Formula, Case, Functional, Result
polar orthorhombic (Pca21) HfO2 with Sr on 3.12% of the cation sites and compensating vacancies on 1.56% of the O sites, "(111) film at +3% biaxial strain, one quasi-random Hf31SrO63 cell", r²SCAN+rVV10, mean Bader charge of Sr 1.59 e; mean Bader charge of Hf 2.73 e; mean Bader charge of O -1.37 e
"P21/c ZrO2 with 3.12% of the cations replaced by Sr, charge-balanced by O vacancies at 1.56% site concentration", "lattice-matched to the polar phase's (111) plane under +1% biaxial strain, own minimum-energy orientation, cation disorder from a single Zr31SrO63 SQS", r²SCAN+rVV10, mean Bader charge of Sr 1.59 e; mean Bader charge of Zr 2.67 e; mean Bader charge of O -1.34 e
polar orthorhombic (Pca21) Hf0.5Zr0.5O2 with Sr on 3.12% of the cation sites and compensating vacancies on 1.56% of the O sites, "(001) film at +1% biaxial strain, one quasi-random Zr16Hf15SrO63 cell", r²SCAN+rVV10, mean Bader charge of Sr 1.59 e; mean Bader charge of Hf 2.73 e; mean Bader charge of Zr 2.69 e; mean Bader charge of O -1.36 e
polar orthorhombic (Pca21) HfO2 with Sr on 6.25% of the cation sites and compensating vacancies on 3.12% of the O sites, "(001) film at -2% biaxial strain, one quasi-random Hf30Sr2O62 cell", r²SCAN+rVV10, mean Bader charge of Sr 1.59 e; mean Bader charge of Hf 2.71 e; mean Bader charge of O -1.36 e
"ZrO2:Sr (monoclinic P21/c, 6.25 cat.% Sr, compensating V_O at 3.12% of O sites, dopants sequentially filling adjacent cation planes ⊥ polar-phase c axis)", "Zr30Sr2O62 periodic cell, no epitaxial constraint, relaxed lattice", r²SCAN+rVV10, mean Bader charge of Sr 1.57 e; mean Bader charge of Zr 2.68 e; mean Bader charge of O -1.35 e